diamond cubic Si in Fd-3m, interstitial C, charge +1, spin 1/2, about C2v symmetry, nucleus: Si with 4 Si at 2.34 to 2.36 Å, 3.29 Å from the atom with the most spin, mean of 4 alike by DD-PBE0 on HSE06 geometries => net spin on the atom (in its Voronoi cell) 0.036 electrons
cubic boron monoarsenide, Ni-for-B substitution (Ni<sub>B</sub>), using elemental reference phases for the atomic chemical potentials by rev-vdW-DF2 with HSE06 band edges (remark: not checked against measurements) => formation energy with Fermi level in mid gap 1.98 eV, most stable charge with Fermi level in mid gap 0.00 e